Calculated properties

According to GGA-PBEsol, tetragonal In2La3Ca [P4/mmm] has a mass density of 6.30 g/cm^3, an energy relative to competing phases of 99 meV atom⁻¹ and a N(EF) of 0.85 per eV per atom.